* LaPtGaN (P4/nmm): HSE06 density of states within about 0.4 eV of the Fermi level 0.240 states/eV per atom
* BaSr3In4As2P2 (Cm), 2 + 2 superlattice: r²SCAN density 4.787 g/cm³, mean distance to the nearest neighbour 2.708 Å, lattice constant a 18.74 Å, lattice constant b 8.906 Å, lattice constant c 8.904 Å, β of the conventional cell 90.01 °
* Ta2MoHfO8 (P2/m), superlattice period 1 + 1: r2SCAN+D3(BJ) formation energy -2.7 eV per atom
* Ta3Ti3WIr5 (Cmmm), 2 + 2 superlattice: r²SCAN formation energy -0.6 eV per atom
* WO2 (Pnma): PBEsol density of states within about 0.4 eV of the Fermi level 0.286 states/eV per atom
* In4Rh2YLa (Amm2), superlattice period 1 + 1: SCAN+rVV10 (remark: doubtful: it includes the strain energy of another functional's geometry) formation energy -0.8 eV per atom
* LiIn2AsS2 (I-4m2): HSE06 median energy of the optical transitions 5.708 eV
* SnGaPtBaGe (Aem2), superlattice period 1 + 1: HSE06 calculated band gap 0.0 eV
* AlB2-type titanium diboride (P6/mmm): HLE17 density of states within about 0.4 eV of the Fermi level 0.169 states/eV per atom
* InGaSe2, sheet, two layers, parallel, Se over Se: HSE06+D3(BJ) calculated smallest direct gap 2.117 eV
* Ag2CaSrAsP (P-3m1), superlattice period 2 + 2: r²SCAN electron effective mass 0.04 electron masses
* GaAlRh2 (Fm-3m), superlattice period 1 + 1: PET-MAD-S 1.6 (machine-learned potential) volume 13 Å³ per atom
* Cu2RbKC4 (P4/mmm), superlattice period 1 + 1: SOGGA11-X calculated band gap 4.9 eV
* B1 lead monosulfide: WC shear modulus (Hill average) 33.19 GPa, Young's modulus (Hill average) 84.66 GPa, elastic constant C11 156.3 GPa, elastic constant C12 16.15 GPa, elastic constant C44 19.07 GPa, Poisson's ratio (Hill average) 0.276; vs observed: shear modulus 31.9 GPa (galena, 298 K, Voigt-Reuss-Hill average), Young's modulus 83.3 GPa (galena), C11 127 GPa (rock salt, 300 K), C12 28.9 GPa (galena, 298 K), C44 25 GPa (galena, single crystal, 298 K), Poisson's ratio 0.28 (300 K, ultrasonic pulse-echo)
* Co4TiZr (F-43m): WC (remark: doubtful: it includes the strain energy of another functional's geometry) formation energy -0.3 eV per atom
* SnInMnMo3C2 (P3m1), superlattice period 1 + 1: HLE17 magnetic moment 0.3 μB per atom
* SnZr3 (P6_3/mmc): PBEsol density of states within about 0.4 eV of the Fermi level 0.950 states/eV per atom
* AlScTe3 (Imm2), superlattice period 1 + 1: MS1 (remark: doubtful) hole mass (harmonic mean over directions) 4.776 m_e
* Sn3Pb3S2Te4 (Pm): PET-OMat-S (machine-learned potential) volume 32 Å³ per atom
* ScSe (scandium monoselenide) (P6_3/mmc): optB88-vdW calculated band gap 0.0 eV
* AuRhSr4 (P4/mmm), superlattice period 1 + 1: PBEsol calculated band gap 0.0 eV
* NiCrMo (Imma): PET-OMat-S (machine-learned potential) elastic Debye temperature 464.4 K
* HfNbSi2C4 (Pm), 1 + 1 superlattice: RPA@r2SCAN formation energy 0.0 eV per atom
* Hf4Ga2BC (R3m), 2 + 2 superlattice: PBEsol density of states within about 0.4 eV of the Fermi level 0.586 states/eV per atom